Calculations on Hf6Zr3GeO20 (P-42m) with HSE06 yield a theoretical min. direct gap of 5.91 eV, a theoretical E_g (with SOC) of 5.91 eV, a calculated density of 8.81 g/cm³ and a ΔE vs. competing phases of 33 meV/atom. With HSE06, with r²SCAN's spin-orbit correction, we obtain for SnAlGaCdP4 (I-4, tetragonal) (light: lamp, lifetime: 1, gap: HSE06, bands: semilocal) a theoretical energy gap of the cell's light-absorbing material of 1.81 eV. With r²SCAN+rVV10, we obtain for intermetallic Y2Rh3AuZn2 (P4/mmm, tetragonal) a formation enthalpy of -0.6 eV/atom. With r2SCAN, we obtain for GeIrO4 (I41md) a largest site-resolved magnetic moment of 0.35 μB, a net magnetization of 0.00 T and an energy of the lowest non-ferromagnetic order relative to the ferromagnetic state of -4 meV per magnetic atom. With r2SCAN, we obtain for TlIn3S5 (C2/m) a formation enthalpy of -0.7 eV/atom. With a test of r²SCAN+U's magnetic order (no splitting calculated), we obtain for NiAsO4 (P21/c, monoclinic) (remark: not an altermagnet) a mean AM spin splitting at the HSE06 level of 0.000 eV. With r2SCAN, we obtain for fluorite-type PtAl2 (Fm-3m) a calculated density of 8.04 g/cm³, a ΔE vs. competing phases of -30 meV/atom, an energy of cohesion of 5.25 eV/atom and a total DOS at the Fermi energy of 0.38 per eV per atom. Experiment gives PtAl2 (Fm-3m) a density of 7.963 g/cm³ (X-ray). With r²SCAN+rVV10, we obtain for the tantalum niobium selenide TaNb2Se5 (C2221, orthorhombic) a volume per atom of 21 Å^3/atom. Calculations on Ni3Mo8N12 (R-3) with r2SCAN yield a formation enthalpy of -0.5 eV/atom. Calculations on MnFe3O10P2 (P21/c, monoclinic) with r²SCAN+U yield a maximum altermagnetic splitting ΔE_max of 0.06 eV, an average altermagnetic (AM) splitting of opposite-spin bands of 0.012 eV and an energy of the lowest non-altermagnetic order relative to the lowest altermagnetic order of 10.5 meV per magnetic atom. Calculations on the manganese vanadium telluride Mn2VTe5 (Pbca, orthorhombic) with r²SCAN+rVV10 (remark: the magnetic order is undecided) yield a total magnetic moment per atom of 0.0 μB/atom. With r²SCAN+U, we obtain for the scandium gallium titanium oxide Sc2GaTiO6 (Pbcm, orthorhombic) a theoretical band-gap energy of 1.4 eV. Calculations on the (010) surface plane of magnesium zinc selenide MgZn2Se3 (Cc, monoclinic) with r2SCAN yield a surface formation energy of 0.5 J m-2. With HSE06, we obtain for the cesium silver fluoride CsAg2F5 (C2/c, monoclinic) a mean AM spin splitting at the HSE06 level of 0.044 eV. With r2SCAN, we obtain for the lithium cadmium germanide Li2CdGe (P-3m1, trigonal) a calculated density of 4.47 g/cm³, a ΔE vs. competing phases of -25 meV/atom, an energy of cohesion of 2.36 eV/atom and a total DOS at the Fermi energy of 0.07 per eV per atom. Calculations on the silver aluminum oxide AgAl3O5 (P-1, triclinic) with r2SCAN yield a formation enthalpy of -2.8 eV/atom. With r²SCAN with spin-orbit coupling, we obtain for the lithium tantalum niobium nitride LiTaNb2N4 (Pmma, orthorhombic) an E_inv (r2SCAN, negative for inverted bands) of -0.93 eV. With r²SCAN+U+rVV10, we obtain for Tl2Mn2S3O12 (P213, cubic) (remark: the magnetic order is undecided) a total magnetic moment per atom of 0.0 μB/atom. With r2SCAN, we obtain for the yttrium niobium fluoride YNbF6 (C2/m, monoclinic) a total magnetic moment per atom of 0.0 μB/atom. Calculations on Cr9Cd3TeS15 (Pm, monoclinic) with HSE06 yield a theoretical min. direct gap of 1.33 eV, a calculated density of 4.27 g/cm³ and a ΔE vs. competing phases of 26 meV/atom. With r2SCAN, we obtain for Fe2Al2Si3 (P-1) a volume per atom of 13 Å^3/atom. With r2SCAN, we obtain for the titanium tantalum boride Ti5TaB9 (Cmcm, orthorhombic) a bulk modulus of 254 GPa. Calculations on B20 cobalt monosilicide with r2SCAN yield a volume per atom of 10 Å^3/atom. With r²SCAN+rVV10, we obtain for the lithium zinc scandium sulfide LiZn3Sc2S6 (P3m1, trigonal) a calculated density of 3.60 g/cm³, an energy of cohesion of 4.29 eV/atom and a total DOS at the Fermi energy of 0.194 per eV per atom. With r2SCAN, we obtain for CaFeIn3O4 (Pmmn) a volume per atom of 15 Å^3/atom. Calculations on MgFeCu2 (Cm) with r2SCAN (remark: the magnetic order is undecided) yield a largest site-resolved magnetic moment of 2.85 μB, a net magnetization of 0.57 T, a magnitude of the spin polarization at the Fermi level of 21 % and an energy of the lowest non-ferromagnetic order relative to the ferromagnetic state of 0.0 meV per magnetic atom. Calculations on nickel oxide (NiO) (Fm-3m, cubic) with r²SCAN+U yield a calculated density of 6.78 g/cm³ and a ΔE vs. competing phases of -93 meV/atom. Measurements on it find a density of 6.67 g/cm³ (slightly nickel-deficient). Calculations on the (331) surface plane of intermetallic Ni2VGa (Fm-3m, cubic) (spin polarisation off) with r2SCAN yield a vacuum work function of 4.8 eV. Calculations on Cu4SO4Se (I-4, tetragonal) with r²SCAN+rVV10 yield a calculated density of 4.80 g/cm³, a ΔE vs. competing phases of 139 meV/atom and an energy of cohesion of 4.04 eV/atom. Calculations on the ruthenium carbide Ru7C (P-3m1, trigonal) with r2SCAN yield a volume per atom of 13 Å^3/atom. With a learned potential, on a structure that the potential relaxed and DFT didn't, we obtain for the strontium tantalum hydride SrTa2H7 (I41md, tetragonal) a mean atomic volume of the structure optimised with a machine-learned potential and not with DFT of 8.89 Å^3/atom, a formation energy from a machine-learning potential on its own relaxed structure without DFT relaxation of -0.289 eV/atom and a MLIP energy above competing phases (MLIP-relaxed structure, no DFT relaxation) of 35 meV/atom. Calculations on the silver boride Ag3B2 (P-3, trigonal) with r2SCAN yield a calculated density of 8.20 g/cm³, a ΔE vs. competing phases of 228 meV/atom, an energy of cohesion of 3.97 eV/atom and a total DOS at the Fermi energy of 0.16 per eV per atom.